Computed values

Task: estimate the r2SCAN meta-GGA result for Hf2CaSrO6 (Pmc2_1, #26).
Answer: largest Pockels coefficient 0.91 pm/V, largest n3r 7.51 pm/V and largest n3r over the permittivity along the field 0.23 pm/V

Task: estimate the r2SCAN meta-GGA result for CuSrF4 (I4/mcm, #140).
Answer: rms displacement along one axis at 0 K (Sr) 0.040 Å, rms displacement along one axis at 0 K (Cu) 0.044 Å and rms displacement along one axis at 0 K (F) 0.067 Å

Q: What does r2SCAN meta-GGA give for Nb8Ge (Fmmm, #69)?
A: The resistivity at 300 K is 77.0 μΩ cm.

Q: What does r2SCAN meta-GGA give for triclinic potassium gadolinium double molybdate?
A: The rms displacement along one axis at 298 K (K) is 0.126 Å, the rms displacement along one axis at 298 K (Gd) is 0.084 Å, the rms displacement along one axis at 298 K (Mo) is 0.089 Å and the rms displacement along one axis at 298 K (O) is 0.113 Å.

Q: What does r2SCAN meta-GGA give for PdTa (P4/nmm, #129) (at 300 K) (remark: metallic, and in good metals electrons carry most of the heat; the lattice part leaves out scattering by electrons, so may be too high)?
A: The electronic thermal conductivity by Wiedemann Franz at 300 K is 50 W/(m K), the lattice thermal conductivity (a) is 18 W/(m K), the lattice thermal conductivity (b) is 18 W/(m K) and the lattice thermal conductivity (c) is 13 W/(m K).

Q: What does HSE06+SOC give for 3R-moly disulfide?
A: The undoped Seebeck coefficient (900 K) is -53 μV/K.

Task: estimate the HSE06+SOC result for holes in olivine-type Mg2SiS4 (Pnma).
Answer: highest power factor over relaxation time (300 K) 4.0 ×10¹⁰ W/(m K² s), highest power factor over relaxation time (600 K) 12 ×10¹⁰ W/(m K² s) and highest power factor over relaxation time (900 K) 20 ×10¹⁰ W/(m K² s)

Q: What does r2SCAN meta-GGA give for Al2Ba3Ge2 (Immm, #71)?
A: The rms displacement at 298 K (Ge, a) is 0.092 Å, the rms displacement at 298 K (Ge, b) is 0.125 Å and the rms displacement at 298 K (Ge, c) is 0.105 Å.